Computed values

r²SCAN+U gives the strontium holmium molybdenum oxide Sr2HoMoO6 (No. 14) a volume of 13.8 Å³/atom.
r²SCAN+rVV10 shifted to the HSE06 gap gives UH4C8O6 (P-1) a refractive index at long wavelengths of 1.85, an electronic permittivity of 3.43, a refractive index at 589 nm of 1.91, a birefringence at long wavelengths of 0.348, a birefringence at 589 nm of 0.411 and a Abbe number of 18.
r2SCAN meta-GGA predicts that intermetallic ZrTaCo2 (No. 38) has a magnetisation of 0.018 T and a spin polarisation at Fermi level of -18 %.
r2SCAN meta-GGA predicts that Y5Sb3F (No. 193) has a volume of 24.2 Å³/atom.
r²SCAN+rVV10 predicts that C2H6ClNO4S2 (No. 14) has a distance to the next valence band of 0.00 eV.
r²SCAN+U predicts that sanguite (potassium copper trichloride) has a formation energy of -1.36 eV/atom. In the lab, it shows a formation enthalpy of -1.38 eV/atom (single crystal, 298.15 K).
r2SCAN meta-GGA predicts that the lanthanum bismuth scandium oxide LaBiScO2 (No. 63) has a mean Bader basin volume (La) of 20.0 Å³, a mean Bader basin volume (Bi) of 45.1 Å³, a mean Bader basin volume (Sc) of 11.0 Å³ and a mean Bader basin volume (O) of 13.4 Å³.
r²SCAN+rVV10 gives Sr3Au2Zn2Sb4 (P-3m1) an interband ε2 (3 eV) of 17 and an interband ε2 (5 eV) of 8.4.
r²SCAN+U gives Cu3B7O13Br (F-43c) a magnetic moment of 0.00 μB/atom.
r2SCAN meta-GGA gives intermetallic TiAgAuZn (No. 216) an absorption of a small sphere in water (400 to 700 nm) of 15 μm²/μm³ and an absorption of a small sphere in water (700 to 1350 nm) of 6.6 μm²/μm³.
r2SCAN meta-GGA gives intermetallic Rb5InPb8 (No. 166) a nearest neighbours (Pb–Pb) of 3.05 Å, a nearest neighbours (In–Pb) of 3.16 Å and a nearest neighbours (Rb–Pb) of 3.68 Å.
r²SCAN+rVV10 predicts that K2ZnPo2 (No. 72) has a mean Bader basin volume (K) of 23.9 Å³, a mean Bader basin volume (Zn) of 17.4 Å³ and a mean Bader basin volume (Po) of 60.3 Å³.